Calculated properties

| compound | space group | system | functional | remark | result |
|---|---|---|---|---|---|
| α-cristobalite SiO2(101) with 4.9 Si-H per nm² | - | surface O atom (bonded to 2 Si; level with the surface's top heavy atom; one of 4 alike) | r²SCAN+rVV10 | - | length of the shortest oxygen–silicon bond 1.61 Å; length of the longest oxygen–silicon bond 1.62 Å |
| NiAl(110) slab with one H atom substituted at the Al site 2.1 Å below its Al/Ni-terminated surface | - | H sits at the side of the vacancy, whose formation is included | rev-vdW-DF2 | - | height of H relative to the top atomic plane of the clean surface -1.15 Å; deviation of the hydrogen atom from the regular lattice position 1.05 Å; nearest-neighbor H–Ni distance 1.62 Å; nearest-neighbor H–Al distance 2.06 Å; q_Bader(H) -0.25 e; maximum displacement of the host atoms 0.17 Å |
| bare Cu(111) | - | reaction Ru(tmm)(CO)3 → Ru(tmm)(CO)2* + CO* (Ru(tmm)(CO)3 = tricarbonyl(trimethylenemethane)ruthenium) at a full inhibitor layer of butanethiol (bound by BuSH → C4H9S* + ½ H2; 6.1 per nm²), less one molecule per cell,, 1.48 nm² cell, gas at 10 Pa | transition-state theory on optB88-vdW//r²SCAN+rVV10 | not checked against measurements; from a constrained structure, not a true saddle; the inhibitors move aside, over an unknown barrier; the product can fall back, so it assumes a further step that takes 1 s; with estimated vibrations | log10 of the net rate per site in s⁻¹ at 150 °C, ignoring competing reactions -42.7; log10 of the net rate per site in s⁻¹ at 250 °C, ignoring competing reactions -37.1; log10 of the net rate per site in s⁻¹ at 350 °C, ignoring competing reactions -33.2 |
| H_i near the Al2O3/GaN(0001) interface | - | amorphous Al2O3 side of interface 1, 0.6 Å in, GaN Ga face (0001), bonds to 1 O when q = +1, to 1 Al when q = -1 | HSE06 | one site in one model; a metastable level; its depth differs with its charge; this method missed its lab check; includes rebonding | vertical charge transition level above the GaN VBM (charge 0 → -1) 3.28 eV; E_relax after vertical transition (0 → -1) 2.19 eV; vertical charge transition level above the GaN VBM (charge -1 → 0) -0.16 eV; E_relax after vertical transition (-1 → 0) 1.26 eV; offset ΔQ of the potential energy minima in the configuration coordinate diagram, 0/-1 8.6 amu^½ Å |
| Si | Fd-3m | As on Si's site at the intrinsic stacking fault on (111), charge 0, with its carrier, as in a heavily doped crystal | r²SCAN (VASP) | - | relaxation volume Ω_rel in the bulk-like region distant from the fault 0.1 Å^3 |
| Al3Y | P63/mmc | interstitial Y, Y-Al dumbbell on Al's site, oriented about ⟨1-10⟩ | r²SCAN + dilute-defect thermodynamics | not checked against measurements | effective defect formation energy E_f,eff from the local Arrhenius slope of concentration at 300 °C, stoichiometric compound 5.36 eV; E_f^eff (300 °C, 0.2 at.% excess Al) 6.58 eV; E_f^eff (300 °C, 0.2 at.% excess Y) 3.12 eV |
| substitutional chlorine impurity (Cl_O) in low-density (5.53 g cm⁻³) amorphous InGaZnO4 | - | O site originally coordinated by Ga (1.85 Å), Zn (1.93 Å) and In (2.14 Å) | DD-PBE0 | a learned potential made the glass; not checked against measurements; one site in one model; the ion has left its site, so it's more like an interstitial near a neutral vacancy; includes a lasting rearrangement of the glass | (1-/1+) CTL below the CBM 0.19 eV |
| monoclinic HfO2 | P21/c | osmium-for-hafnium substitution (Os_Hf), M_tot = 1 μ_B at q = -3, M_tot = 0 μ_B at q = -4, metastable state at q = -3 | HISS | one charge is never the lowest (negative U); this method missed its lab check | (4-/3-) CTL above the VBM 5.10 eV; (4-/3-) CTL below the CBM 1.47 eV |
| RuAl(110) (clean surface) | - | surface Ru atom (bonded to 6 Al and 4 Ru, and to C and Al of the adsorbate; 0.2 Å above the adsorbate-free surface's top heavy atom) beside intact adsorbed AlEt3, adsorbate coverage of 1.00 per nm² | r²SCAN ΔSCF on r²SCAN+rVV10 geometries | its lab check passed, but had no case like this | ruthenium 3d5/2 core-electron binding energy shift (ΔCEBE) from the same level in the substrate 0.26 eV; initial-state contribution to the Ru 3d5/2 core-level shift relative to the substrate peak 0.24 eV; final-state contribution to the Ru 3d5/2 core-level shift relative to the substrate peak 0.02 eV |
| anatase TiO2 with 2 Y for Ti and 1 O vacancy in 16 formula units | - | lowest arrangement found, stress-free, space group P1, the ideal anatase cell's axes a ≤ b, single domain at 0 K and fixed strain | PBEsol | the same calculation in r2SCAN+rVV10 missed its lab check; the anatase cell is probably only metastable; functionals disagree on whether it's polar; the cell is polar, so this may be a frozen ferroelectric's response | mean static dielectric constant ε_0 42.6; ε_a(0) 54.4; ε_b(0) 46.6; static permittivity parallel to the c axis 26.8 |
| gas-phase reaction Fe(C2Me2)(CO)4 → Fe(C2Me2)(CO)3 + CO | - | C2Me2: 2-butyne | ωB97M-V//PBE0-D3(BJ) | this method missed its lab check | BDE at 298 K 63.8 kJ mol⁻¹; reaction free energy at 298 K and 1 bar 15 kJ mol⁻¹; reaction free energy at 500 K and 1 bar -18 kJ mol⁻¹; reaction free energy at 700 K and 1 bar -49 kJ mol⁻¹ |
| Si32P4O74 model of phosphosilicate glass with one phosphorus atom per eight silicon atoms | - | reaction P=O + H2O → P(OH)-OH of one molecule with one P=O bond, mean value for 3 representative bonds | r²SCAN+rVV10 | this method missed its lab check on reaction energies; the glass is a bond-switching model | reaction energy relative to the gas-phase molecule and the pristine glass (negative = exothermic) 0.34 eV |
| wurtzite AlN | P63mc | Ge on N's site, net spin 2 μB at charge +1 and 1 μB at charge 0 | r2SCAN | such barriers missed their lab check, and real ones can be far lower | activation barrier for capture of an electron at charge +1, Marcus model 1.90 eV; Marcus barrier for hole capture in charge state 0 0.36 eV |
| Cl atom loss from gaseous MoCl2Br2 to form MoClBr2 | - | - | r²SCAN-D4//ωB97X-D3(BJ) | not checked against measurements | bond dissociation energy at 0 K 3.69 eV |
| beta-Si3N4 | P63/m | P on Si's site next to interstitial H, charge 0, atom: N with 1 P at 1.73 Å and 2 Si at 1.75 Å, 1.7 Å from the defect | r2SCAN | - | QTAIM atomic charge of N in the ground state -2.23 e; defect-induced change in the Bader charge on nitrogen 0.08 e |
| silicon dangling bond with three oxygen back bonds near the interface between SiO2 and the polar surfaces of 4H-SiC | - | 4.6 Å deep in amorphous SiO2 measured from interface 1, SiO2 on the (0001) Si face of 4H-SiC | HSE06 | one site in one model; this method missed its lab check | E_opt(-1 → 0) above E_V of 4H-SiC 1.63 eV; E_relax after vertical transition (-1 → 0) 1.48 eV; offset ΔQ of the potential energy minima in the configuration coordinate diagram, 0/-1 2.3 amu^½ Å |
| hydrogen-doped SnO2 (space group P42/mnm) with 3.12% of the oxygen substituted (1.7×10²¹ dopant atoms/cm³) | - | without spin-orbit coupling, periodic arrangement of neutral dopant atoms, undoped bulk r2SCAN cell dimensions | HSE06 on r²SCAN geometries | not checked against measurements | Fermi level position above the CBM (pristine host, same electron density, compensating jellium) 1.672 eV |
| hydroxylated m-ZrO2(-111) with 4.5 × 10¹⁴ bridging OH/cm² | - | reaction O-H* + MoOF4 → O-MoOF3* + HF, at a gas pressure of 10 Pa, in a 1.33 nm² simulation cell | transition-state theory on r²SCAN+rVV10 | this method missed its lab check on sticking probabilities; a lower path may exist | common logarithm of the rate coefficient for the reverse process (per second) at 250 °C 4.1; log10 of the reaction probability at 250 °C 0.0 |
| Pb-doped monoclinic HfO2 (P21/c) with Pb on 6.25% of cation sites and charge-compensating vacancies on 3.12% of O sites | - | relaxed lattice parameters and positions (zero stress), one Hf30Pb2O62 SQS, no configurational averaging | r²SCAN+rVV10 | - | crystallographic density 10.146 g cm⁻³; effective frequency of the polar phonons 331 cm-1 |
| In-Zn-O in the amorphous phase (In:Zn at. ratio 1:1) | - | Zn atom (bonded to 4 O; 3.73 Å from the defect) at an O vacancy (charge +2; the missing O was bonded to 2 In and 1 Zn; nearest metals In at 2.0 Å, In at 2.1 Å, Zn at 2.8 Å, Zn at 3.3 Å and Zn at 3.5 Å) | r2SCAN | not checked against measurements; a learned potential made the glass; without the cell's charged background, about 0.2 eV higher per unit of positive charge; with the core hole its sign may differ | initial-state Zn 1s core-level shift (CLS) from the mean Zn binding energy in the defect-free film 0.09 eV; defect-induced initial-state shift in the Zn 1s binding energy of the same atom 0.00 eV |
| a-In–Ga–Zn–O with cation ratio In:Ga:Zn = 2:1:3 | - | O atom (neighbours In at 2.05 Å (which has 3 O), In at 2.14 Å (5 O), In at 2.18 Å (6 O); 3.24 Å from the defect) at an O vacancy (charge +1; the missing O was bonded to 2 In and 2 Zn; nearest metals In at 1.9 Å, Zn at 2.1 Å, In at 2.4 Å, Zn at 2.5 Å and Zn at 3.5 Å) | HSE06 on r²SCAN geometries | not checked against measurements; a learned potential made the glass; this form is never the stable one in HSE06 | ¹⁷O Fermi contact term -38.8 MHz; smallest-magnitude principal component of the oxygen-17 hyperfine interaction -27.5 MHz; principal ¹⁷O hyperfine coupling constant of intermediate magnitude -27.8 MHz; principal ¹⁷O hyperfine coupling constant of largest magnitude -61.1 MHz |
| bare (110) face of molybdenum | - | reaction MoO2Cl2 → MoO2Cl* + Cl* at a full inhibitor layer of HCOOH (bound by HCOOH → CHO2* + ½ H2; 7.2 per nm²), less one molecule per cell,, at a gas pressure of 10 Pa, in a 1.54 nm² simulation cell | transition-state theory on rev-vdW-DF2//r²SCAN+rVV10 | not checked against measurements; the product can fall back, so it assumes a further step that takes 1 s; with estimated vibrations | log10 of the net rate per site in s⁻¹ at 250 °C, ignoring competing reactions -6.8; log10 of the net rate per site in s⁻¹ at 400 °C, ignoring competing reactions -7.4; log10 of the net rate per site in s⁻¹ at 550 °C, ignoring competing reactions -8.6 |
| La2O3 | P-3m1 | A-type structure, in shear on (0001) along [-12-10], other stresses relaxed | r2SCAN | the indices depend on the axes' setting, which may be turned 180° about c from the usual one | true stress in shear at 1.4% strain 0.56 GPa; true stress in shear at 3.5% strain 1.40 GPa; true stress in shear at 7% strain 2.72 GPa; true stress in shear at 10.5% strain 3.85 GPa; true stress in shear at 14% strain 4.60 GPa; true stress in shear at 17.5% strain 4.96 GPa |
| HfSiO4 glass | - | reaction Si-O + H2 → Si-H + H-O of one molecule with one Si-O bond, at a typical Si–O–Si linkage of 136°, breaking bond 1.61 Å, target Si bonded to 4 O, leaving O to 2 Si | rev-vdW-DF2 on r²SCAN+rVV10 geometries | barely checked against measurements; a learned potential made the glass; probably about 0.2 eV too low, to judge by coupled cluster on molecules; the search is unsure in glasses with a metal; the highest of 2 saddles; the attacked bond doesn't fully break; a higher saddle may lie on the way | E_TS (vs. free gas + empty glass) 2.42 eV; E_act with respect to the molecule's most favorable state next to the bond 2.43 eV |
| O/Ru(0001) adlayer system with atomic O | - | slab area 1.02 × 10⁻¹⁴ cm² per cell | r²SCAN+rVV10//rev-vdW-DF2 | - | adsorbate formation energy averaged over the layer, 1.0 nm⁻², with the chemical potential set by O2(g) -3.20 eV; adsorbate formation energy averaged over the layer, 3.9 nm⁻², with the chemical potential set by O2(g) -3.17 eV; adsorbate formation energy averaged over the layer, 5.9 nm⁻², with the chemical potential set by O2(g) -2.97 eV; adsorbate formation energy averaged over the layer, 7.9 nm⁻², with the chemical potential set by O2(g) -2.85 eV; adsorbate formation energy averaged over the layer, 9.8 nm⁻², with the chemical potential set by O2(g) -2.72 eV; adsorbate formation energy averaged over the layer, 11.8 nm⁻², with the chemical potential set by O2(g) -2.62 eV |
| gaseous W(CO)4(OH2) | - | name: aquatetracarbonyltungsten | ωB97M-V//ωB97X-D3(BJ) | - | W(5d) character of the hole left by vertical ionisation 55 %; O(2p) character of the hole left by vertical ionisation 24 %; C(2p) character of the hole left by vertical ionisation 15 %; r_rms (ionized orbital, vertical ionization) 1.8 Å |
| β-phase ZrF4(100) | - | ligand transfer F* + AlCl(CH3)2 → Cl* + AlF(CH3)2, which hands Cl to a top Zr atom (originally bonded to 6 F), periodic surface cell, 1.54 nm² in area | transition-state theory on r²SCAN+rVV10 | this method missed its lab check on barriers; a higher saddle may lie on the way; a lower path may exist; the products lie above the transition state | log10 of the surface reaction rate constant in s⁻¹ at 150 °C, from the adsorbed state 8.8; log10 of the surface reaction rate constant in s⁻¹ at 250 °C, from the adsorbed state 9.5; log10 of the surface reaction rate constant in s⁻¹ at 350 °C, from the adsorbed state 10.0 |
| substitutional lithium on an tantalum site in a-Ta36Si14N50 | - | site average | r2SCAN | a learned potential made the glass | q_Bader(Li) 0.87 e; V_B(Li) 2.9 Å^3; μ(Li) 0.0 μB; first-neighbour distance of the Li atom 1.98 Å |
| exit-channel complex of the gas-phase PtCl2(CO)2 + BH3 → PtHCl(CO)2 + BH2Cl ligand exchange | - | total electron spin 0 | r²SCAN-D4//ωB97X-D3(BJ) | not checked against measurements | enthalpy minus the summed enthalpies of the isolated reactants, all at 298 K -103.5 kJ mol⁻¹ |
| an extra Ga atom in amorphous Si4O5N2 | - | charge 0, mean over cells | r²SCAN+rVV10 on r²SCAN geometries | not checked against measurements; a learned potential made the glass; charge or spin leaves the guest in some cells; a lower path may be missing | migration barrier over 10 Å from the lowest-energy site 3.02 eV |
| O interstitial in 2:1:2 (In:Ga:Zn) amorphous In-Ga-Zn oxide | - | charge 0, as a peroxide ion, with O bonded to Zn at 2.10 Å, In at 2.20 Å, In at 2.21 Å, and O bonded to In at 2.28 Å, In at 2.41 Å, In at 2.51 Å | r2SCAN | a learned potential made the glass | internuclear separation of the bonded O–O pair 1.474 Å; highest defect-mode frequency in the harmonic, fixed-host approximation 840 cm-1; mean Bader charge on those oxygen atoms -0.72 e |
| gas-phase dissociation SiMe3I → SiMe3 + I | - | - | PBE0-D3(BJ)//ωB97X-D3(BJ) | not checked against measurements | bond dissociation energy at 0 K 3.49 eV |